When NaInO2 (space group R-3m) (+1% uniaxial strain along [0001]) is calculated with DFT-PBEsol, the strain energy is 0.401 meV atom⁻¹ and the axial stress under uniaxial loading (tensile positive) is 1.306 GPa.
When tetragonal perovskite PbTiO3 (-2.4% biaxial strain in the (001) plane) is calculated with DFT-PBEsol, the strain energy is 4.492 meV atom⁻¹ and the ⟨σ_∥⟩ (tension positive) is -2.546 GPa.
We ran MACE-MPA-0 (machine-learned potential) on Lu (space group P63/mmc) (+3% biaxial strain in the (0001) plane) and found that its strain energy is 12.57 meV atom⁻¹ and its ⟨σ_∥⟩ (tension positive) is 2.153 GPa.
When 2H-SiC (space group P63mc) (-1.5% biaxial strain in the (10-10) plane) is calculated with EDIP (force field), the strain energy is 7.253 meV atom⁻¹ and the ⟨σ_∥⟩ (tension positive) is -7.615 GPa.
When cubic LiZnN (space group F-43m) (+3% biaxial strain in the (111) plane) is calculated with DFT-PBEsol, the strain energy is 12.13 meV atom⁻¹ and the ⟨σ_∥⟩ (tension positive) is 6.656 GPa.
We ran MACE-MPA-0 (machine-learned potential) on zinc-blende InP (+2% biaxial strain in the (110) plane) and found that its strain energy is 8.017 meV atom⁻¹ and its ⟨σ_∥⟩ (tension positive) is 2.369 GPa.
When B1 CsF (-1% biaxial strain in the (001) plane) is calculated with PET-OMAD-S (machine-learned potential), the strain energy is 0.901 meV atom⁻¹ and the ⟨σ_∥⟩ (tension positive) is -0.569 GPa.
We ran DFT-r2SCAN on trigonal AlBPSb (space group P3m1) (+0.8% uniaxial strain along [0001]) and found that its strain energy is 0.857 meV atom⁻¹ and its axial stress under uniaxial loading (tensile positive) is 1.773 GPa.
We ran PET-OMat-S+D3(BJ) (machine-learned potential) on Ca2PI (space group R-3m) (-2.4% biaxial strain in the (11-20) plane, other dimensions held) and found that its strain energy is 9.649 meV atom⁻¹ and its ⟨σ_∥⟩ (tension positive) is -2.409 GPa.
When cubic BN (space group F-43m) (-2% uniaxial strain along [110]) is calculated with non-SCC DFTB (tight binding), the strain energy is 5.613 meV atom⁻¹ and the axial stress under uniaxial loading (tensile positive) is -14.62 GPa.
We ran rigid-ion Morse (force field) on rock-salt CaO (+1.2% biaxial strain in the (001) plane) and found that its strain energy is 3.449 meV atom⁻¹ and its ⟨σ_∥⟩ (tension positive) is 3.261 GPa.
When alpha-quartz SiO2 (space group P3121) (+1.2% uniaxial strain along [0001]) is calculated with DFT-PBEsol, the strain energy is 0.377 meV atom⁻¹ and the axial stress under uniaxial loading (tensile positive) is 1.073 GPa.
We ran DFT-PBE on cubic AlSb (+3% uniaxial strain along [110], other dimensions held) and found that its strain energy is 7.417 meV atom⁻¹ and its axial stress under uniaxial loading (tensile positive) is 2.584 GPa.
We ran PET-MAD-S 1.6 (machine-learned potential) on alpha-MgH2 (+6.75% shear strain between [001] and [100]) and found that its strain energy is 5.679 meV atom⁻¹ and its τ is 2.658 GPa.
We ran PET-MAD-S 1.6+D3(BJ) (machine-learned potential) on ZB GaAs (+4.5% biaxial strain in the (001) plane, other dimensions held) and found that its strain energy is 38.22 meV atom⁻¹ and its ⟨σ_∥⟩ (tension positive) is 5.560 GPa.
When D022 TiAl3 (space group I4/mmm) (+1.5% biaxial strain in the (001) plane, other dimensions held) is calculated with SevenNet-l3i5 (machine-learned potential), the strain energy is 5.887 meV atom⁻¹ and the ⟨σ_∥⟩ (tension positive) is 3.831 GPa.
We ran GFN1-xTB (tight binding) on CuAu-ordered GaAlAs2 (space group P-4m2) (+2.4% biaxial strain in the (110) plane, other dimensions held) and found that its strain energy is 10.15 meV atom⁻¹ and its ⟨σ_∥⟩ (tension positive) is 2.736 GPa.
When 2H-Si (+2.25% shear strain between [1-100] and [11-20]) is calculated with DFT-PBEsol, the strain energy is 2.077 meV atom⁻¹ and the τ is 1.481 GPa.
We ran SCAN on trigonal ordered Si0.5Ge0.5 (space group P-3m1) (+3% biaxial strain in the (0001) plane) and found that its strain energy is 24.71 meV atom⁻¹ and its ⟨σ_∥⟩ (tension positive) is 5.743 GPa.
When cubic MgCNi3 (space group Pm-3m) (-1% biaxial strain in the (001) plane) is calculated with PET-MAD-S 1.6 (machine-learned potential), the strain energy is 2.400 meV atom⁻¹ and the ⟨σ_∥⟩ (tension positive) is -3.626 GPa.
When A15 Nb3Sn (+1.5% biaxial strain in the (001) plane, other dimensions held) is calculated with DFT-PBEsol (remark: doubtful), the strain energy is 7.190 meV atom⁻¹.
We ran PBEsol+D3(BJ) on trigonal Al3NP2 (space group P3m1) (+1.6% biaxial strain in the (11-20) plane) and found that its strain energy is 5.564 meV atom⁻¹ and its ⟨σ_∥⟩ (tension positive) is 3.350 GPa.
When rock-salt CaTe (space group Fm-3m) (+1% biaxial strain in the (001) plane) is calculated with PET-OMat-S (machine-learned potential), the strain energy is 1.812 meV atom⁻¹ and the ⟨σ_∥⟩ (tension positive) is 0.862 GPa.
We ran DFT-PBEsol on tetragonal ordered Mg0.5Hg0.5S (space group P-4m2) (-2% biaxial strain in the (001) plane) and found that its strain energy is 2.922 meV atom⁻¹ and its ⟨σ_∥⟩ (tension positive) is -0.977 GPa.
When cooperite (PtS) (+1% uniaxial strain along [001]) is calculated with SevenNet-0 (machine-learned potential), the strain energy is 0.741 meV atom⁻¹ and the axial stress under uniaxial loading (tensile positive) is 1.273 GPa.
When Ti2CGe MAX phase (+0.75% uniaxial strain along [0001]) is calculated with RPBE, the strain energy is 0.503 meV atom⁻¹ and the axial stress under uniaxial loading (tensile positive) is 1.680 GPa.
We ran DFT-PBEsol on wurtzite ZnS (space group P63mc) (-0.8% biaxial strain in the (0001) plane) and found that its strain energy is 1.505 meV atom⁻¹ and its ⟨σ_∥⟩ (tension positive) is -1.295 GPa.
We ran DFT-PBEsol on fluorite CdF2 (space group Fm-3m) (+2.25% biaxial strain in the (001) plane, other dimensions held) and found that its strain energy is 8.737 meV atom⁻¹ and its ⟨σ_∥⟩ (tension positive) is 5.207 GPa.
When body-centered cubic Nb (+0.75% biaxial strain in the (001) plane) is calculated with MACE-MPA-0 (machine-learned potential), the strain energy is 1.446 meV atom⁻¹ and the ⟨σ_∥⟩ (tension positive) is 1.671 GPa.
When zinc-blende BeS (space group F-43m) (+1% uniaxial strain along [110], other dimensions held) is calculated with PET-OMAD-S (machine-learned potential), the strain energy is 0.793 meV atom⁻¹ and the axial stress under uniaxial loading (tensile positive) is 1.798 GPa.
When rutile RuO2 (-3% biaxial strain in the (001) plane) is calculated with PET-MAD-S 1.6 (machine-learned potential), the strain energy is 25.05 meV atom⁻¹ and the ⟨σ_∥⟩ (tension positive) is -13.45 GPa.
When Li2CaGeO4 (space group I-42m) (+4.5% biaxial strain in the (001) plane) is calculated with PET-OMat-S (machine-learned potential), the strain energy is 18.01 meV atom⁻¹ and the ⟨σ_∥⟩ (tension positive) is 5.669 GPa.